Simulation summary

Q: What does HSE06 give for SnBeAg2SeS3 in Cm?
A: The theoretical smallest direct band-gap energy Eg,dir is 1.22 eV.